We ran r2SCAN+SOC on a Ba-for-K substitution in NbHfK<sub>2</sub>O<sub>6</sub> in Fm-3m (1 in 8) and found that its density of states N(E) averaged over approximately E<sub>F</sub> ± 0.4 eV is 0.430 states/eV per atom.
We ran PET-MAD-S 1.6+D3(BJ) (machine-learned potential) on a WN<sub>2</sub>(10-11) slab in P6<sub>4</sub>22 (11.9 Å film) and found that its γ<sub>surf</sub> is 1.6 J/m2.
When a neutral W vacancy (site 1 of 3) in ordered Ta<sub>0.5</sub>Nb<sub>0.5</sub>W<sub>3</sub> in P4/mmm (32-atom cell, from the pure elements) is calculated with r2SCAN, the defect formation energy is 5.7 eV.
We ran PBEsol on IrAsTe in Pca2<sub>1</sub> and found that its lowest Γ-point phonon frequency excluding acoustic modes (imaginary reported as negative) is 101.9 cm-1.